First-principles data

## ordered In0.25Al0.75P [P-43m], substitutional B impurity at the P site (B_P), alloy with an ordered atomic arrangement
hybrid DFT (HSE06) results
dNN(B–Al) at q = -2: 2.08 Å
off-center displacement of B (charge state -2): 0.03 Å